- Pt(001)/P4mm-PbTiO$_3$(001)/Pt(001) junction in short circuit, 21 cation planes thick, ending in PbO, fcc Pt strained to fit the film, abrupt single-domain model, at the interface that the polarization points toward: r²SCAN+rVV10 (remark: not checked against measurements) interfacial Pb–Pt contact density (Pb in the film, Pt in the electrode) 6.6 per nm², shortest Pb(film)–Pt(electrode) distance 2.66 angstrom, mean contact distance between the film's lead and the electrode's platinum atoms 2.66 angstrom